Calculated properties

Compound & Space group & Case & Theory & Result \\
\hline
Al2Zn2Ca & P4/nmm & (110) surface, 6.2 Å thick & DFT-PBEsol & calculated band gap 0.00 eV \\
Al4InPSb4 & I-4 & (100) surface, 9.6 Å thick & HSE12 & CBM depth below vacuum 4.23 eV \\